## CaZn<sub>2</sub>Ge<sub>2</sub> in P4/nmm, (100)-oriented surface, 6.3 Å film
PBEsol results
density of states within about 0.2 eV of the Fermi level: 0.420 states/eV per atom

## PdNiSi<sub>2</sub> in P2<sub>1</sub>/m, (010)-oriented surface, 6.7 Å film
r2SCAN results
density of states within about 0.2 eV of the Fermi level: 0.380 states/eV per atom